Calculated properties

According to r²SCAN, Cl₃I₂In₅ (space group No. 12) has a volume of 36 Å³/atom.